According to r²SCAN+rVV10, the reaction H(g) + NH2* → NH* + H2(g) (abstraction by a radical) at a surface C atom at a step's edge on 4H-polytype SiC, (0001) surface with bilayer steps, remaining dangling bonds terminated by H (H on an adjacent C, 2.62 nm² surface cell) has a zero-point correction to the reaction energy (from the separated reactants to the separated products) of -0.11 eV.

At the ωB97M-V//ωB97X-D3(BJ) level, the gas-phase dissociation Ir(N2)⁻ → Ir⁻ + N2 (remark: not checked against measurements; unsure, as CCSD(T) disagrees; includes a large, rough spin-orbit shift; a ground state's spin is unsure) shows a dissociation energy at 0 K of 0.17 eV.

At the HSE06 on r²SCAN+rVV10 geometries level, perovskite-phase SrTiO₃ with Y occupying 1 of the Sr sites and Al occupying 1 of the Ti sites in 8 formula units (one special quasirandom structure, stress-free) (remark: not checked against measurements) shows an energy relative to 0.875 perovskite SrTiO3 + 0.125 perovskite YAlO3 of 108.5 meV per formula unit.

According to r2SCAN meta-GGA, cubic Cu (Fm3̄m) (under equibiaxial tensile strain in the (111) plane, relaxed along the normal) (remark: past the first instability in r2SCAN) has an in-plane normal stress (along [1-10], at the highest stress, positive in tension) of 15.9 GPa, an in-plane normal stress (perpendicular to [1-10] in the plane, at the highest stress, positive in tension) of 15.9 GPa, a shortest Cu-Cu distance (among the unstrained crystal's neighbours, at the highest stress) of 2.48 Å and a longest Cu-Cu distance (among the unstrained crystal's neighbours, at the highest stress) of 2.88 Å.

According to HSE06 at r²SCAN's lattice, a defect pair of substitutional antimony and the hydrogen interstitial (Sb_Si–Hᵢ) in Si (charge 0, C3v symmetry, local vibrational mode: the 2nd highest of 2, a bend or wag of H across its bond to Si, 2-fold degenerate) has a harmonic wavenumber (64-site cell, one k-point) of 840 cm-1.

At the HSE06 ΔSCF on r²SCAN+rVV10 geometries level, a Zr atom (bonded to 3 N and 5 C) of gaseous (cyclopentadienyl)tris(dimethylamido)zirconium (ZrCp(NMe2)3) (isolated molecule) (remark: its lab check passed, but lacked some of these elements; less sure for a transition metal in a compound) shows a core-level Zr 3d5/2 binding-energy shift (relative to Zr bonded to 4 Cl in gaseous ZrCl4) of -3.95 eV.

According to r²SCAN+rVV10, a 4-layer stack of InSe in AbbA BccB CaaC AbbA stacking (stacking listed bottom to top, anions in uppercase) (remark: not checked against measurements) has an interlayer binding energy (per interface) of 14.89 meV/Å², an electrostatic potential step (vacuum above minus below) of -1.8 mV and an out-of-plane 2D polarization (positive upward) of -0.016 pC/m.

At the binary-encounter-Bethe (BEB) theory on Hartree-Fock orbitals with an ωB97M-V threshold level, gaseous Mo(Me-amd)2 (name: bis(N,N'-dimethylacetamidinato)molybdenum) (remark: not checked against measurements; Hartree-Fock's electronic state may differ from DFT's) shows a total electron-impact ionization cross section at 8 eV of 0.342 Å², a total electron-impact ionization cross section at 10 eV of 1.43 Å², a total electron-impact ionization cross section at 12 eV of 2.91 Å², a total electron-impact ionization cross section at 15 eV of 5.91 Å², a total electron-impact ionization cross section at 20 eV of 12.9 Å² and a total electron-impact ionization cross section at 30 eV of 23.3 Å².

At the r²SCAN+rVV10 level, a surface Ru atom (bonded to 6 Al and 4 Ru, and to Cl of the adsorbate; 0.1 Å above the adsorbate-free surface's top heavy atom; one of 2 alike) beside intact adsorbed BCl3 on bare RuAl(110) (coverage 1.00 per nm²) (remark: at best metastable, as a reacted form is lower) shows a shortest bond length Ru-Al of 2.58 Å, a longest bond length Ru-Al of 2.62 Å, a shortest bond length Ru-Ru of 2.99 Å, a longest bond length Ru-Ru of 3.03 Å and a bond length Ru-Cl (to the adsorbate) of 2.55 Å.

At the HSE06 on r²SCAN geometries level, an O atom (bonded to 3 Zn; to 4 Zn without the defect; 2.59 Å from the defect) at an O vacancy holding one H (charge +1; as H on metal; the missing O was bonded to 1 In, 1 Ga and 2 Zn; nearest metals Zn at 1.9 Å, Ga at 1.9 Å, In at 2.2 Å, Zn at 2.4 Å and In at 3.4 Å) in a-In–Ga–Zn–O with cation ratio In:Ga:Zn = 1:1:2 (remark: such values missed their lab check; a learned potential made the glass) shows a quadrupole coupling C_Q of ¹⁷O of 2.95 MHz.

According to ωB97X-D3(BJ), the MoOF₄ + HI → Mo(OH)F₄I addition transition state in the gas phase (along the singlet reaction coordinate) has a magnitude of the imaginary frequency of 1419 cm-1 and a total Hirshfeld charge on the first reactant's atoms of -0.07 e.

At the r²SCAN-D4/SMD//B3LYP-D4 level, the breaking of the germanium-germanium bond in Ge(GeH₃)₃-GeH₃ (a molecular model of germanium) by liquid water (direct mechanism in pure water, no adduct, 3 extra explicit H2O) (remark: this method missed its lab check; in ωB97M-V/SMD it lies below a neighboring minimum, so is no barrier from that side) shows a Gibbs energy of the second transition state relative to the separated reactants (H transfer, 25 °C) of 154.5 kJ/mol and a Gibbs energy of the third transition state relative to the separated reactants (H transfer, 25 °C) of 147.1 kJ/mol.

At the RPBE on rescaled PBEsol geometries level, the ledge along [1̄11] on the (211)-oriented surface of cubic Mo (Im3̄m) (unreconstructed, monatomic step, from vicinal (312), terrace width 6.6 Å) (remark: such dipoles came out smaller than the few measured ones) shows a step dipole moment per period (positive if it lowers the work function) of -0.058 D.

According to HSE06 on r²SCAN geometries, a Zn atom (bonded to 4 O at 1.95 to 2.02 Å) in amorphous In-Zn oxide (In:Zn = 1:2) (defect-free, quenched sample 1) (remark: such values missed their lab check; a learned potential made the glass) has a quadrupole coupling C_Q of ⁶⁷Zn of 15.8 MHz.

According to PBEsol on r²SCAN+rVV10 geometries, a shorted capacitor of wurtzite Zn0.67Mg0.33O (0001) between Ta-ended TaN(111) electrodes (8 cation planes thick, ordered alloy with zigzag chains of the rarer cation, rock-salt TaN strained to fit the film, single domain) (remark: the same calculation in HSE06 missed its lab check; an interface reacted; carriers spilled into the film in r2SCAN+rVV10, so barriers and fields reflect a pinned band edge, not the interface) has an electron barrier (interface that the polarization points away from) of -0.22 eV, an electron barrier (interface that the polarization points toward) of -0.64 eV, a hole barrier (interface that the polarization points away from) of 1.85 eV and a hole barrier (interface that the polarization points toward) of 2.27 eV.

At the r²SCAN + defect scattering theory level, off-center F on the Al site in tetragonal Al₃Ti (I4/mmm) (4d Wyckoff site of Al, TiAl3 structure type, Pearson symbol tI8) (remark: not checked against measurements) shows a residual resistivity in the dilute limit (averaged over directions) of 23.3 μΩ cm per at.%, a residual resistivity in the dilute limit (along a) of 21.8 μΩ cm per at.% and a residual resistivity in the dilute limit (along c) of 26.4 μΩ cm per at.%.